the Pt-Pd compound Pt₃Pd [I4/mmm] was studied in HSE06, where its lowest optical phonon at the zone centre (negative if imaginary) equals 66.31 cm⁻¹.
Within rVV10, Sn₃TiS₅Se₃ [P3m1] (remark: doubtful: the gap is so narrow that the bands may be inverted) is found to have a hole mass (harmonic mean over directions) of 0.314 m_e.
the Mg-Sc-Ga compound MgScGa₂ [P4/mmm] was studied in HSE06, where its formation energy equals -0.5 eV per atom.
NbMoSi (niobium molybdenum silicide) [P6̄2m] was studied in PET-OMAD-S (machine-learned potential), where its bulk modulus equals 203 GPa.
Within HSE06, AlGaBP₃ [C222₁] is found to have a calculated band gap of 1.9 eV.
LiCd2InS4 [I-42m] was studied in SevenNet-0 (machine-learned potential), where its formation energy equals -0.8 eV per atom.
Within HSE06, the Pt-Pd compound Pt₄Pd [R3̄m] is found to have a density of states within about 0.2 eV of the Fermi level of 1.240 states/eV per atom.
the Sc-Pt-Ag compound ScPtAg₂ [P4/mmm] (at 10 GPa) was studied in sX-LDA, where its density of states within about 0.2 eV of the Fermi level equals 0.510 states/eV per atom and its mean Fermi velocity equals 5.860 10⁵ m/s.